| formula | symmetry | system | functional | strain normal to the (0001) plane [%] |
|---|---|---|---|---|
| Nb$_{2}$AlC | R-3m | -1.5% biaxial strain in the (0001) plane | r2SCAN | 1.235 |